Simulation summary

[DFT-r2SCAN] francium tantalum chloride (Fr₂TaCl₆) in No. 225, S(Cl) center, 1/24 substitution: mean density of states in a window of roughly ±0.4 eV centred on EF = 0.724 states/eV per atom